Relaxed structures from a DFT study of these cases:
- interstitial S in TiSi2 (Cmcm)
- a neutral Si vacancy in TiSi2 (Cmcm); the lowest of the inequivalent Si sites
- S trapped at a vacancy of Si in TiSi2 (Cmcm); the lowest of the inequivalent Si sites
- a neutral Ti vacancy in TiSi2 (Cmcm)
- S trapped at a vacancy of Ti in TiSi2 (Cmcm)
- S migration by the interstitial mechanism in TiSi2 (Cmcm); on the way S takes a site of Si and pushes that atom out

They can include metastable forms, forms that only their symmetry keeps from distorting, and reference structures, such as a clean host or a free molecule. Many lattices were held, and may come from another functional. Learned potentials proposed many of the starting structures, and made any amorphous part.

A supercell (1 S, 79 Si and 40 Ti atoms), relaxed in r2SCAN:
120
Lattice="-8.8213 6.7651 -7.1319 -8.8213 6.7651 7.1319 8.8213 6.7651 -7.1319" pbc="T T T"
Si -1.764 12.735 -11.59
Si -5.29 10.148 -9.809
Si -1.759 10.143 -9.81
Si 1.764 10.11 -9.814
Ti -3.523 12.131 -9.807
Ti 0.034 12.119 -9.847
Si -5.29 14.322 -9.807
Si -1.762 14.316 -9.815
Ti -5.278 8.172 -8.031
Ti -1.766 8.162 -8.021
Ti 1.765 8.16 -8.025
Ti 5.295 8.162 -8.021
Si -7.057 10.156 -8.026
Si -3.523 10.155 -8.027
Si 0.002 10.154 -8.031
Si 3.527 10.154 -8.031
Si -5.29 12.744 -8.027
Si -1.754 12.744 -8.034
Ti -7.057 14.926 -8.023
Ti -3.526 14.927 -8.027
Si -5.295 16.92 -8.017
Si -7.057 7.768 -6.306
Ti 0.006 12.137 -6.255
Si -3.531 7.551 -6.233
Si -0.002 7.557 -6.24
Si 3.531 7.557 -6.24
Si 7.06 7.551 -6.233
Si -1.758 10.149 -6.244
Si 1.765 10.149 -6.246
Si -8.83 10.159 -6.241
Si -5.283 10.159 -6.241
Ti -7.057 12.132 -6.245
Ti -3.523 12.136 -6.242
Si -8.825 14.316 -6.244
Si -5.289 14.316 -6.244
Si -1.765 14.314 -6.24
Si -7.057 16.875 -6.234
Ti -8.786 18.884 -6.201
Si -3.528 5.97 -4.458
Si -0.001 5.982 -4.458
Si 3.531 5.982 -4.458
S -7.057 6.12 -4.457
Ti -8.79 8.168 -4.457
Ti -5.323 8.168 -4.458
Ti -1.769 8.167 -4.458
Ti 1.765 8.168 -4.458
Ti 5.298 8.167 -4.458
Si -10.602 10.162 -4.458
Si -7.057 10.17 -4.458
Si -3.512 10.162 -4.458
Si 0.004 10.158 -4.458
Si 3.525 10.158 -4.458
Si -8.827 12.742 -4.458
Si -5.287 12.741 -4.458
Si -1.755 12.739 -4.458
Ti -10.585 14.923 -4.458
Ti -7.057 14.89 -4.458
Ti -3.528 14.923 -4.458
Si -8.814 16.877 -4.458
Si -5.299 16.876 -4.458
Si -3.533 3.378 -2.678
Si -0.002 3.383 -2.677
Ti -5.326 5.354 -2.715
Ti -1.769 5.366 -2.675
Ti 1.765 5.37 -2.676
Si -3.531 7.551 -2.683
Si -0.002 7.557 -2.676
Si -12.355 10.149 -2.671
Si -1.758 10.149 -2.671
Si 1.765 10.149 -2.67
Si -8.83 10.159 -2.675
Si -5.283 10.159 -2.675
Ti -14.119 12.137 -2.662
Ti -10.591 12.136 -2.673
Ti -7.057 12.132 -2.671
Ti -3.523 12.135 -2.673
Ti 0.006 12.137 -2.661
Si -12.348 14.314 -2.676
Si -8.825 14.316 -2.672
Si -5.288 14.316 -2.672
Si -1.766 14.314 -2.676
Si -7.057 7.769 -2.61
Ti -0.015 1.406 -0.899
Si -1.769 3.389 -0.895
Si -7.057 6.015 -0.925
Si -3.539 5.979 -0.902
Si -0.002 5.979 -0.895
Ti -8.836 8.171 -0.885
Ti -5.278 8.171 -0.885
Ti -1.766 8.162 -0.895
Si -10.59 10.155 -0.889
Si -7.057 10.156 -0.89
Si -3.524 10.155 -0.889
Si 0.002 10.155 -0.885
Si -12.36 12.744 -0.882
Si -8.824 12.744 -0.889
Si -5.29 12.744 -0.889
Si -1.753 12.744 -0.882
Si -15.878 12.781 -0.859
Si -3.534 3.383 0.887
Ti -5.298 5.372 0.878
Ti -1.769 5.37 0.889
Si -3.527 7.549 0.892
Si -7.057 7.553 0.894
Si -12.354 10.143 0.894
Si -8.823 10.148 0.894
Si -5.29 10.148 0.893
Si -1.759 10.143 0.894
Ti -14.148 12.119 0.931
Ti -10.59 12.131 0.891
Ti -7.057 12.136 0.893
Ti -3.523 12.131 0.891
Si -7.057 5.975 2.674
Si -3.537 5.974 2.674
Ti -8.822 8.162 2.674
Ti -5.291 8.162 2.674
Si -10.59 10.149 2.674
Si -3.524 10.149 2.674
Si -7.057 10.151 2.674
Si -7.057 7.553 4.453

A supercell (1 S, 80 Si and 39 Ti atoms), relaxed in r2SCAN:
120
Lattice="-8.8213 6.7651 -7.1319 -8.8213 6.7651 7.1319 8.8213 6.7651 -7.1319" pbc="T T T"
Si -1.757 12.746 -11.593
Si 1.619 10.036 -9.807
Si -5.292 10.146 -9.806
Si -1.756 10.143 -9.806
Ti -3.522 12.131 -9.806
Ti -0.004 12.131 -9.806
Si -5.292 14.314 -9.806
Si -1.753 14.317 -9.806
Ti -5.292 8.161 -8.022
Ti -1.767 8.166 -8.021
Ti 1.756 8.168 -8.008
Ti 5.303 8.168 -8.008
Si -7.054 10.156 -8.023
Si -3.531 10.156 -8.023
Si -0.02 10.171 -7.984
Si -5.292 12.734 -8.028
Si -1.757 12.746 -8.02
Ti -7.067 14.922 -8.035
Ti -3.518 14.922 -8.035
Si -5.292 16.901 -8.028
Si 3.529 10.081 -7.858
Si -5.292 14.32 -6.253
Si -7.094 16.917 -6.281
Ti -8.83 18.911 -6.255
Si -7.065 7.533 -6.238
Si -3.52 7.533 -6.239
Si -0.007 7.558 -6.238
Si 3.529 7.554 -6.227
Si 7.065 7.558 -6.237
Si -8.806 10.143 -6.229
Si -5.292 10.143 -6.236
Si -1.779 10.143 -6.229
Si 1.727 10.152 -6.2
Ti -7.052 12.142 -6.241
Ti -3.532 12.142 -6.241
Ti -0.009 12.146 -6.225
Si -8.828 14.323 -6.243
Si -1.757 14.323 -6.243
Si -5.293 16.848 -4.62
Si -7.008 5.962 -4.456
Si -3.577 5.962 -4.457
Si -0.006 5.981 -4.461
Si 3.529 5.969 -4.452
Ti -8.819 8.167 -4.452
Ti -5.292 8.165 -4.473
Ti -1.765 8.167 -4.452
Si 3.529 10.136 -4.452
Si -7.05 10.15 -4.451
Si -3.534 10.15 -4.451
Si -8.817 12.743 -4.456
Si -5.292 12.75 -4.456
Si -1.768 12.743 -4.456
Ti -10.589 14.932 -4.46
Ti -7.065 14.934 -4.473
Ti -3.519 14.934 -4.473
Si -8.842 16.936 -4.497
Ti 1.755 8.157 -4.445
Ti 5.303 8.157 -4.445
Si -10.567 10.146 -4.443
Si -0.017 10.146 -4.443
Si -3.382 3.271 -2.675
Si -0.008 3.378 -2.674
S -5.292 4.497 -2.671
Ti -1.76 5.366 -2.674
Ti 1.758 5.366 -2.674
Si -7.034 7.494 -2.674
Si -3.55 7.494 -2.674
Si -0.011 7.552 -2.674
Si -12.345 10.145 -2.674
Si -8.806 10.145 -2.674
Si -5.292 10.139 -2.674
Si -1.778 10.145 -2.674
Si 1.761 10.145 -2.674
Ti -14.114 12.129 -2.674
Ti -10.574 12.138 -2.674
Ti -7.05 12.144 -2.674
Ti -3.534 12.144 -2.674
Ti -0.011 12.138 -2.674
Si -12.35 14.333 -2.674
Si -8.828 14.315 -2.674
Si -5.292 14.335 -2.674
Si -1.757 14.315 -2.674
Ti 0.004 1.401 -0.889
Si -1.743 3.406 -0.852
Si -7.008 5.962 -0.892
Si -3.577 5.963 -0.892
Si -0.006 5.981 -0.888
Ti -8.819 8.167 -0.897
Ti -5.292 8.164 -0.876
Ti -1.765 8.167 -0.897
Si -10.567 10.146 -0.906
Si -0.017 10.146 -0.905
Si -7.05 10.15 -0.897
Si -3.534 10.15 -0.897
Si -8.817 12.743 -0.892
Si -5.292 12.749 -0.893
Si -1.768 12.743 -0.892
Si -15.886 12.752 -0.905
Si -12.342 12.752 -0.905
Ti -14.114 12.12 0.845
Si -3.49 3.387 0.932
Ti -5.292 5.355 0.938
Ti -1.755 5.381 0.906
Si -7.065 7.533 0.89
Si -3.52 7.533 0.89
Si -8.806 10.143 0.881
Si -5.292 10.142 0.888
Si -1.779 10.143 0.881
Si -12.312 10.152 0.851
Ti -10.576 12.146 0.877
Ti -7.052 12.141 0.892
Ti -3.532 12.141 0.892
Si -10.564 10.171 2.635
Si -7.064 5.987 2.688
Si -3.521 5.987 2.688
Ti -8.817 8.166 2.672
Ti -5.292 8.162 2.673
Si -7.054 10.156 2.674
Si -3.531 10.155 2.674
Si -7.056 7.567 4.458

A supercell (1 S, 80 Si and 39 Ti atoms), relaxed in r2SCAN:
120
Lattice="-8.8213 6.7651 -7.1319 -8.8213 6.7651 7.1319 8.8213 6.7651 -7.1319" pbc="T T T"
Si -1.766 12.749 -11.591
Si 1.698 10.131 -9.851
Si -5.292 10.137 -9.795
Si -1.773 10.134 -9.803
Ti -3.526 12.128 -9.801
Ti -0.033 12.137 -9.822
Si -5.292 14.312 -9.808
Si -1.772 14.325 -9.809
Ti -5.292 8.15 -8.003
Ti 1.729 8.129 -8.034
Ti 5.329 8.129 -8.034
Ti -1.776 8.153 -8.019
Si -7.053 10.143 -8.015
Si -3.531 10.143 -8.015
Si -0.007 10.156 -8.032
Si -5.292 12.74 -8.022
Si -1.767 12.753 -8.022
Ti -7.054 14.927 -8.026
Ti -3.53 14.927 -8.026
Si -5.292 16.911 -8.017
Si 3.529 9.826 -7.786
Ti 0.008 12.135 -6.251
Si -7.063 7.496 -6.203
Si -3.521 7.496 -6.202
Si 3.529 7.499 -6.244
Si -0.01 7.553 -6.24
Si 7.068 7.553 -6.24
Si -8.82 10.139 -6.243
Si -5.292 10.133 -6.231
Si -1.765 10.139 -6.243
Si 1.714 10.133 -6.213
Ti -7.06 12.132 -6.243
Ti -3.525 12.132 -6.243
Si -8.82 14.324 -6.236
Si -5.292 14.322 -6.241
Si -1.765 14.324 -6.236
Si -7.05 16.902 -6.238
Ti -8.813 18.905 -6.227
Si 0.003 5.984 -4.459
Ti -8.835 8.174 -4.452
Ti -5.292 8.162 -4.459
Ti -1.75 8.174 -4.452
Ti 1.766 8.16 -4.456
Ti 5.292 8.16 -4.456
Si -7.062 10.152 -4.455
Si -3.522 10.152 -4.455
Si -8.829 12.738 -4.463
Si -5.292 12.724 -4.467
Si -1.756 12.738 -4.463
Ti -10.597 14.925 -4.46
Ti -7.056 14.914 -4.46
Ti -3.528 14.914 -4.46
Si -8.848 16.907 -4.473
Si -6.978 5.898 -4.379
Si -3.607 5.897 -4.379
Si 3.529 5.957 -4.444
Si 3.529 10.143 -4.441
Si -10.571 10.154 -4.444
Si -0.014 10.154 -4.444
Si -5.293 16.954 -4.436
Si -3.462 3.366 -2.719
Si 0.01 3.368 -2.671
Ti -1.73 5.372 -2.691
Ti 1.763 5.363 -2.669
Si -7.052 7.558 -2.692
Si -3.533 7.558 -2.692
Si 0.009 7.56 -2.677
Si -12.353 10.146 -2.672
Si 1.768 10.146 -2.672
Si -8.825 10.161 -2.669
Si -5.292 10.157 -2.679
Si -1.76 10.161 -2.669
Ti -14.114 12.133 -2.667
Ti -10.598 12.141 -2.683
Ti -7.064 12.143 -2.681
Ti -3.521 12.143 -2.681
Ti 0.013 12.141 -2.683
Si -12.357 14.315 -2.669
Si -8.84 14.318 -2.685
Si -5.292 14.29 -2.682
Si -1.745 14.318 -2.685
S -5.292 4.891 -1.75
Ti 0.013 1.388 -0.887
Si -1.757 3.39 -0.9
Si 0.003 5.987 -0.89
Si -7.098 6.076 -0.916
Si -3.486 6.076 -0.916
Ti -8.85 8.201 -0.894
Ti -5.292 8.23 -0.864
Ti -1.735 8.201 -0.894
Si -10.594 10.159 -0.885
Si -7.063 10.172 -0.897
Si -3.522 10.172 -0.896
Si 0.009 10.159 -0.885
Si -15.875 12.74 -0.887
Si -12.352 12.74 -0.887
Si -8.84 12.735 -0.892
Si -5.292 12.7 -0.903
Si -1.745 12.735 -0.892
Si -3.477 3.368 0.919
Ti -5.292 5.347 0.87
Ti -1.771 5.37 0.881
Si -7.058 7.583 0.89
Si -3.527 7.583 0.89
Si -12.355 10.137 0.894
Si -8.817 10.154 0.888
Si -5.292 10.162 0.885
Si -1.767 10.154 0.888
Ti -14.114 12.123 0.898
Ti -10.592 12.14 0.905
Ti -7.059 12.147 0.891
Ti -3.526 12.147 0.891
Si -7.047 5.986 2.663
Si -3.537 5.986 2.663
Ti -8.809 8.159 2.672
Ti -5.292 8.166 2.669
Si -10.558 10.142 2.659
Si -7.051 10.155 2.675
Si -3.534 10.155 2.675
Si -7.048 7.55 4.463

A supercell (1 S, 80 Si and 39 Ti atoms), relaxed in r2SCAN:
120
Lattice="-8.8213 6.7651 -7.1319 -8.8213 6.7651 7.1319 8.8213 6.7651 -7.1319" pbc="T T T"
Si -1.744 12.738 -11.584
Si -5.293 10.147 -9.806
Si -1.753 10.148 -9.806
Si 1.783 10.151 -9.806
Ti -3.519 12.134 -9.806
Ti 0.039 12.125 -9.806
Si -5.291 14.308 -9.806
Si -1.75 14.319 -9.806
Ti 1.755 8.144 -8.014
Ti 5.281 8.15 -7.993
Ti -5.304 8.165 -8.03
Ti -1.756 8.166 -8.037
Si 0.005 10.148 -8.026
Si -7.059 10.15 -8.022
Si -3.528 10.156 -8.03
Si 3.471 10.152 -7.953
Si -5.294 12.73 -8.027
Si -1.744 12.738 -8.028
Ti -7.069 14.912 -8.036
Ti -3.527 14.915 -8.031
Si -5.293 16.896 -8.033
Si -3.52 7.619 -6.293
Si -1.762 10.146 -6.251
Ti -3.527 12.137 -6.251
Si -5.307 14.319 -6.253
Si -7.074 16.891 -6.274
Si -7.068 7.5 -6.223
Si -0.002 7.547 -6.238
Si 3.515 7.553 -6.226
Si 7.064 7.552 -6.232
Si -8.811 10.142 -6.223
Si -5.294 10.147 -6.244
Si 1.747 10.125 -6.206
Ti -7.063 12.131 -6.241
Ti 0.01 12.133 -6.242
Si -8.823 14.312 -6.242
Si -1.758 14.317 -6.248
Ti -8.811 18.898 -6.238
Si -0.014 5.967 -4.456
Si 3.528 5.965 -4.452
Si -3.596 6.127 -4.472
Ti -5.292 8.175 -4.488
Ti -1.763 8.174 -4.463
Si -10.586 10.145 -4.458
Si -0.009 10.146 -4.452
Si -3.527 10.168 -4.464
Si -8.83 12.735 -4.461
Si -5.297 12.734 -4.464
Si -1.764 12.73 -4.467
Ti -7.066 14.909 -4.466
Ti -3.541 14.915 -4.486
Si -8.816 16.913 -4.454
Si -5.35 16.917 -4.527
Si -6.944 5.886 -4.427
Ti 1.753 8.146 -4.444
Ti -8.816 8.16 -4.448
Ti 5.295 8.15 -4.449
Si -7.058 10.149 -4.447
Si 3.529 10.131 -4.447
Ti -10.577 14.931 -4.443
Si -3.309 3.096 -2.674
Si 0.011 3.373 -2.674
S -4.387 4.952 -2.673
Ti -1.765 5.349 -2.674
Ti 1.761 5.363 -2.674
Si -7.011 7.462 -2.674
Si -0.009 7.536 -2.674
Si -3.538 7.779 -2.674
Si -12.347 10.137 -2.674
Si -8.82 10.141 -2.674
Si 1.757 10.136 -2.674
Si -5.294 10.151 -2.674
Si -1.767 10.157 -2.674
Ti -14.119 12.126 -2.674
Ti -10.587 12.131 -2.674
Ti -7.063 12.134 -2.674
Ti -3.533 12.13 -2.674
Ti -0.006 12.133 -2.674
Si -12.353 14.328 -2.674
Si -8.816 14.314 -2.674
Si -5.311 14.298 -2.674
Si -1.765 14.281 -2.674
Ti -0.001 1.395 -0.885
Si -6.944 5.887 -0.92
Si -0.013 5.967 -0.892
Si -3.596 6.127 -0.876
Ti -8.816 8.16 -0.9
Ti -5.292 8.175 -0.859
Ti -1.763 8.174 -0.886
Si -10.586 10.145 -0.89
Si -7.058 10.149 -0.901
Si -0.009 10.146 -0.896
Si -3.527 10.168 -0.884
Si -15.886 12.741 -0.904
Si -8.83 12.735 -0.887
Si -5.297 12.734 -0.884
Si -1.764 12.73 -0.881
Si -12.345 12.753 -0.898
Si -1.74 3.384 -0.844
Ti -14.121 12.133 0.836
Si -3.535 3.385 0.902
Ti -5.299 5.368 0.948
Ti -1.784 5.379 0.879
Si -7.069 7.5 0.875
Si -3.52 7.62 0.945
Si -12.356 10.15 0.882
Si -8.81 10.142 0.875
Si -5.294 10.147 0.896
Si -1.762 10.146 0.903
Ti -10.605 12.144 0.905
Ti -7.063 12.131 0.894
Ti -3.527 12.136 0.903
Si -10.562 10.149 2.628
Si -7.065 5.975 2.689
Si -3.524 5.988 2.682
Ti -8.822 8.16 2.669
Ti -5.304 8.165 2.682
Si -7.059 10.15 2.674
Si -3.528 10.155 2.682
Si -7.067 7.558 4.458
